DFT results

crystal & space group & system & theory & calculated Eg (direct) [eV] \\
\hline
ordered Hg₀.₄Zn₀.₆S₀.₂Se₀.₈ & R3m, rhombohedral & lattice fixed to that of Cd₂Zn₃SSe₄ & HISS & 1.312 \\